Computed values

- amorphous SiO2 with 4.1×10¹⁴ OH/cm², reaction O-H* + Ru(tmm)(CO)3 → O-Ru(CO)3(tmm·H)* (Ru(tmm)(CO)3 = tricarbonyl(trimethylenemethane)ruthenium) at a full inhibitor layer of (dimethylamino)dimethyl(3,3,3-trifluoropropyl)silane (bound by SiMe2(C2H4CF3)(NMe2) + H* → SiC5H10F3* + C2H7N; 2.1 per nm²), 1.45 nm² cell: HSE06-D3(BJ)//r²SCAN+rVV10 (remark: not checked against measurements; one patch of a glass that a learned potential made; the slab has a lower form) adsorbed-product state energy with respect to the isolated reactants 0.22 eV
- amorphous HfO2 with 6.7×10¹⁴ OH/cm², reaction O-H* + Hf(NMe2)4 → O-Hf(NMe2)3* + HNMe2 (Hf(NMe2)4 = tetrakis(dimethylamido)hafnium) at a full inhibitor layer of phenylphosphonic acid (bound by PhPO3H2 + OH* → PC6H5O3* + H* + H2O; 3.3 per nm²), 1.19 nm² cell: optB88-vdW//r²SCAN+rVV10 (remark: not checked against measurements; a surface atom is drawn up, over an unknown barrier; one patch of a glass that a learned potential made) adsorbed-product state energy with respect to the isolated reactants 0.56 eV, reaction energy from the separated reactants to the separated products 0.11 eV
- bare c-TaN(100) (distorted), reaction Hf(NMe2)4 → C8H23HfN4* + H* (by C-H scission, on the surface's metal atoms; Hf(NMe2)4 = tetrakis(dimethylamido)hafnium) at a full inhibitor layer of 3-hexyne (bound by hexyne → C6H9* + ½ H2; 3.2 per nm²), less one molecule per cell,, 1.54 nm² cell: rev-vdW-DF2//r²SCAN+rVV10 (remark: not checked against measurements; its electronic state is in doubt; the ideal slab's distortion is peculiar to this cell) adsorbed-product state energy with respect to the isolated reactants -0.57 eV
- amorphous MoO3 surface bearing 4.1 OH groups per square nanometer, a model of the native oxide on Mo metal, reaction [C2H3O2]* + MoO2Cl2 → Cl* + [C2H3O2]MoO2Cl* at a full inhibitor layer of acetic acid (bound by AcOH + OH* → C2H3O2* + H2O; 4.1 per nm²), 1.46 nm² cell: optB88-vdW//r²SCAN+rVV10 (remark: not checked against measurements; one patch of a glass that a learned potential made; the reference layer relaxed to a lower form) adsorbed-product state energy with respect to the isolated reactants -0.81 eV
- wurtzite-structure (B4) CoO(0001) with 5.7 bridging OH per nm², standing in for the native oxide of cobalt, reaction MoO2Cl2 → MoO2Cl2* (between the inhibitors) at a full inhibitor layer of 3-hexyne (bound by hexyne + H* → C6H11*; 2.8 per nm²), less one molecule per cell,, 1.40 nm² cell: rev-vdW-DF2//r²SCAN+rVV10 (remark: not checked against measurements; a surface atom is drawn up, over an unknown barrier; the reference layer relaxed to a lower form; this method nearly closes the oxide's gap) adsorbed-product state energy with respect to the isolated reactants -1.81 eV
- bare Cu(111) surface, reaction Co(CO)3(NO) → Co(CO)2(NO)* + CO* at a full inhibitor layer of butanethiol (bound by BuSH → C4H9S* + ½ H2; 6.1 per nm²), less one molecule per cell,, 1.48 nm² cell: rev-vdW-DF2//r²SCAN+rVV10 (remark: not checked against measurements; the inhibitors move aside, over an unknown barrier) adsorbed-product state energy with respect to the isolated reactants 0.90 eV
- bare Mo(110) surface, reaction [C12H28NSi]* + MoCl5 → Cl* + [C12H28NSi]MoCl4* at a full inhibitor layer of (dimethylamino)dimethyl(octyl)silane (bound by SiMe2(nOct)(NMe2) → SiC12H28N* + ½ H2; 2.6 per nm²), 1.54 nm² cell: r²SCAN+rVV10 (remark: not checked against measurements) adsorbed-product state energy with respect to the isolated reactants -2.06 eV
- pristine TiN(100), reaction [C6H6N]* + SiH3(NSi2H6) → NSi2H6* + [C6H6N]SiH3 at a full inhibitor layer of aniline (bound by aniline → C6H6N* + ½ H2; 4.5 per nm²), 1.78 nm² cell: r²SCAN+rVV10 (remark: not checked against measurements; other bonds change too) adsorbed-product state energy with respect to the isolated reactants 2.02 eV, reaction energy from the separated reactants to the separated products 0.83 eV
- clean C54-TiSi2(001) surface, reaction Hf(NMe2)4 → Hf(NMe2)3* + NMe2* (Hf(NMe2)4 = tetrakis(dimethylamido)hafnium) at a full inhibitor layer of ethanol (bound by EtOH → C2H5O* + H*; 5.1 per nm²), less one molecule per cell,, 1.57 nm² cell: rev-vdW-DF2//r²SCAN+rVV10 (remark: not checked against measurements; the slab has a lower form) adsorbed-product state energy with respect to the isolated reactants 0.63 eV
- bare Co(0001) surface, reaction C6H9* + H2 → hexyne + H* at a full inhibitor layer of 3-hexyne (bound by hexyne → C6H9* + ½ H2; 3.4 per nm²), 1.47 nm² cell: rev-vdW-DF2//r²SCAN+rVV10 (remark: r2SCAN+rVV10 missed its lab check on layers' densities and losses) adsorbed-product state energy with respect to the isolated reactants -0.78 eV, reaction energy from the separated reactants to the separated products 0.93 eV, ΔE_r for non-interacting reactants going to non-interacting products, with the surface annealed 0.87 eV, desorption energy of the gaseous by-product 1.71 eV
- bare Ru(0001) surface, reaction [C12H28NSi]* + HfCl4 → Cl* + [C12H28NSi]HfCl3* at a full inhibitor layer of (dimethylamino)dimethyl(octyl)silane (bound by SiMe2(nOct)(NMe2) → SiC12H28N* + ½ H2; 1.9 per nm²), 1.57 nm² cell: r²SCAN+rVV10 (remark: not checked against measurements) adsorbed-product state energy with respect to the isolated reactants 0.15 eV
- hydroxylated (0001) face of hexagonal La2O3 at an areal OH density of 10.0 nm⁻², reaction Ru(tmm)(CO)3 → RuC7H6O3* (in which the surface's O-H bond parts; Ru(tmm)(CO)3 = tricarbonyl(trimethylenemethane)ruthenium) at a full inhibitor layer of butanethiol (bound by BuSH + OH* → C4H9S* + H2O; 5.8 per nm²), less one molecule per cell,, 1.20 nm² cell: HSE06-D3(BJ)//r²SCAN+rVV10 (remark: not checked against measurements; other bonds change too; the slab has a lower form; the surface has many forms, and lower ones may exist) adsorbed-product state energy with respect to the isolated reactants 1.57 eV
- bare W(110) surface, reaction MoO2(acac)2 → C10H13MoO6* + H* (by C-H scission; MoO2(acac)2 = bis(acetylacetonato)dioxomolybdenum) at a full inhibitor layer of aniline (bound by aniline → C6H6N* + ½ H2; 2.7 per nm²), 1.48 nm² cell: rev-vdW-DF2//r²SCAN+rVV10 (remark: not checked against measurements; a product has no bond to the surface, and might desorb) adsorbed-product state energy with respect to the isolated reactants -1.04 eV
- amorphous TiO2 with 4.1 OH per nm², carrying the product of O-H* + Ru(acac)3 → O-Ru(acac)2* + Hacac, reaction Ru(acac)2* + H2 → RuH(acac)* + Hacac, 1.46 nm² cell: r²SCAN+rVV10 (remark: not checked against measurements; one patch of a glass that a learned potential made; the precursor's own reaction is doubtful) adsorbed-product state energy with respect to the isolated reactants 0.85 eV, reaction energy from the separated reactants to the separated products 1.34 eV, desorption energy of the gaseous by-product 0.49 eV
- (0001) facet of wurtzite-type ZnO bearing 5.6 bridging hydroxyl (OH) groups per square nanometer, reaction O-[C3H9Si]* + MoO2Cl2 → O-MoOCl2(O[C3H9Si])* at a full inhibitor layer of (dimethylamino)trimethylsilane (bound by SiMe3(NMe2) + H* → SiC3H9* + C2H7N; 2.8 per nm²), 1.44 nm² cell: rev-vdW-DF2//r²SCAN+rVV10 (remark: not checked against measurements; other bonds change too; the polar slab has an unscreened field) adsorbed-product state energy with respect to the isolated reactants -1.05 eV
- amorphous Al2O3 with no terminating surface groups, reaction HfCl4 → HfCl3* + Cl* at a full inhibitor layer of aniline (bound by aniline → C6H6N* + H*; 2.7 per nm²), 1.11 nm² cell: rev-vdW-DF2//r²SCAN+rVV10 (remark: not checked against measurements; one patch of a glass that a learned potential made; other bonds change too) adsorbed-product state energy with respect to the isolated reactants 0.04 eV
- amorphous WO3 with 4.1 OH/nm² (model of the native oxide on W), reaction Ru(chd)(CO)3 → C9H7O3Ru* + H* (by C-H scission; Ru(chd)(CO)3 = tricarbonyl(1,3-cyclohexadiene)ruthenium), 1.46 nm² cell: optB88-vdW//r²SCAN+rVV10 (remark: not checked against measurements; one patch of a glass that a learned potential made; the product isn't quite the equation's) adsorbed-product state energy with respect to the isolated reactants 0.34 eV
- bare Pt(111) surface, reaction C5H14NSi* → CH2* + C4H12NSi* at a full inhibitor layer of (dimethylamino)trimethylsilane (bound by SiMe3(NMe2) → SiC5H14N* + ½ H2; 1.8 per nm²), 1.67 nm² cell: optB88-vdW//r²SCAN+rVV10 (remark: r2SCAN+rVV10 missed its lab check on layers' densities and losses; the products may lie far above their lowest places) heat of reaction at the DFT energy level (ΔE), to adsorbed products 0.11 eV
- Si0.5Ge0.5(100)-(2×1):H (1 H per dimer atom), reaction Si3H8 → SiH(SiH3)2* + H* (opening one of the surface's Si-Ge bonds), 1.22 nm² cell: HSE06-D3(BJ)//r²SCAN+rVV10 (remark: not checked against measurements; one random arrangement of the alloy) adsorbed-product state energy with respect to the isolated reactants -0.68 eV
- disordered RuO2 adlayer on Ru(0001) with surface OH coverage of 3.8 per nm² (model of native RuOx on Ru), reaction O-H* + CoCp2 → O-Co(C5H5)* + CpH (CoCp2 = bis(cyclopentadienyl)cobalt), 1.57 nm² cell: r²SCAN+rVV10 (remark: not checked against measurements; one patch of a glass that a learned potential made) adsorbed-product state energy with respect to the isolated reactants -0.31 eV, reaction energy from the separated reactants to the separated products 0.91 eV, ΔE_r for non-interacting reactants going to non-interacting products, with the surface annealed 0.09 eV, desorption energy of the gaseous by-product 1.22 eV
- Si(100)-(2×1), with one NH2 and one H on each dimer, and every NH2 on the same side of the row, reaction Mo(CO)6 → Mo(CO)5* + CO, 1.18 nm² cell: optB88-vdW//r²SCAN+rVV10 (remark: not checked against measurements) adsorbed-product state energy with respect to the isolated reactants -0.01 eV, reaction energy from the separated reactants to the separated products 0.17 eV, desorption energy of the gaseous by-product 0.19 eV
- hydroxylated monoclinic ZrO2(-111), with 4.5 bridging OH per nm², carrying the product of Mo(PhEt)2 → Mo(PhEt)* + PhEt, reaction Mo(PhEt)* + H2 → MoH(PhEt·H)*, 1.33 nm² cell: r²SCAN+rVV10 (remark: not checked against measurements; the path runs on past a lower product; the precursor's own reaction is doubtful) adsorbed-product state energy with respect to the isolated reactants -0.41 eV